- SnZrS2TeSe in Pm, periodic 1/1 multilayer: HSE06+D3(BJ) calculated band gap 0.00 eV
- AuCdTi4 in Pmmn, periodic 2/2 multilayer: HSE06 calculated band gap 0.00 eV
- In4AuRh in P4/mmm: HSE06 calculated band gap 0.00 eV
- V2KCsN4 in F-43m: r2SCAN calculated band gap 0.78 eV
- HgCdTe2 in P3m1, periodic 3/3 multilayer: PBEsol calculated band gap 0.00 eV
- Sn2GaAlBa2H2 in P3m1, periodic 1/1 multilayer: HSE06 calculated band gap 1.02 eV
- AuCu2S2 in I4/mmm: r2SCAN calculated band gap 0.00 eV
- IrRu2Zr3 in P4/mmm: HSE06 calculated band gap 0.00 eV
- Sn2In2SrBaH2 in Pm, periodic 1/1 multilayer: TASK calculated band gap 0.99 eV
- Zr4Co3Ga in P4/mmm: PBEsol calculated band gap 0.00 eV
- Ba4SeSTe2 in Pmm2: LDA calculated band gap 1.85 eV
- tetragonal SiS2 in I-42d: HSE06 calculated band gap 4.30 eV
- InAu2Ba2 in Immm: PBEsol calculated band gap 0.00 eV
- TiNiPt2AlGa in Pmm2, 2 + 2 superlattice: HSE12 calculated band gap 0.00 eV
- Zn4SSeTe2 in I-4: PBEsol calculated band gap 1.31 eV
- NiRh2W in Amm2: r2SCAN-L calculated band gap 0.00 eV
- YCaSeS in P4/mmm, periodic 3/3 multilayer: PBEsol calculated band gap 0.00 eV
- BiZnBaH in P3m1: GLLB-SC calculated band gap 0.46 eV
- AlB2-type molybdenum diboride: HSE06 calculated band gap 0.00 eV [experiment: band gap = 0 eV (hexagonal, metallic, no gap)]
- MnLi2Cl4 in Cmmm: PBEsol calculated band gap 1.61 eV
- HfBiSb in Pma2, 2 + 2 superlattice: MS-B86bl calculated band gap 0.00 eV
- RuFeLa2Ge2 in P-4m2, periodic 1/1 multilayer: r2SCAN+rVV10 calculated band gap 0.00 eV
- BiAg2Ba2Sb in P-6m2, periodic 1/1 multilayer: PBE0 (remark: doubtful: the k-mesh, or the interpolation on it, may be too coarse) calculated band gap 1.15 eV
- CuAgRbCsTe2 in P-6m2, periodic 2/2 multilayer: HSE06 calculated band gap 1.31 eV
- LiCuAl2Se2S2 in C2, 1 + 1 superlattice: DD-PBE0 calculated band gap 3.40 eV
- AlTlPAs in Pmm2: HSE06 calculated band gap 0.77 eV
- PbAg2S3 in Cmc2_1: HSE06 (remark: doubtful: the gap is so narrow that the bands may be crossed or inverted) calculated band gap 0.13 eV
- WO2 (tungsten(IV) oxide) in Pnma: r2SCAN calculated band gap 0.00 eV
- Nb2MgC in R-3m: HSE06 calculated band gap 0.00 eV
- CdMgBeSSe2 in Pmn2_1, periodic 2/2 multilayer: GW (G0W0@HSE06) calculated band gap 3.34 eV
- Cu2Ni2Sr2SiGe in P3m1, periodic 1/1 multilayer: PBEsol calculated band gap 0.00 eV
- GaAlCo2Rh2Mn2 in P-4m2, periodic 1/1 multilayer: PBEsol calculated band gap 0.00 eV